Simulation summary

[r2SCAN] NdMgNi₄H₄ [Pmn2₁, #31]: modulus of elasticity in shear = 52 GPa, modulus of elasticity in tension = 136 GPa
[r2SCAN+rVV10] Sr₂Pd₆Sb [C2/m, #12]: modulus of elasticity in shear = 31 GPa, modulus of elasticity in tension = 85 GPa